TaRh3Co3Al (space group Amm2), +0.75% shear strain between [001] and [010] by DFT-HSE06 -> density of states N(E) averaged over approximately EF ± 0.2 eV 0.482 states/eV per atom, total energy per atom referenced to zero strain 0.283 meV/atom, shear stress 0.935 GPa
ZnPb4S2Se3 (space group I-4m2), lattice fixed to that of ZnHg4S2Se3 by DFT-PBEsol -> density of states N(E) averaged over approximately EF ± 0.2 eV 0.207 states/eV per atom
Ta5W (space group P-3m1) by DFT-PBEsol -> density of states N(E) averaged over approximately EF ± 0.2 eV 1.120 states/eV per atom
CuCo5 (space group Cmmm), +2.25% biaxial strain in the (100) plane by DFT-r2SCAN -> density of states N(E) averaged over approximately EF ± 0.2 eV 0.701 states/eV per atom, spin polarisation near the Fermi level -62.45 %, maximum local spin moment 1.998 μ_B, total energy per atom referenced to zero strain 7.906 meV/atom, average in-plane normal stress (+ tensile, − compressive) 4.733 GPa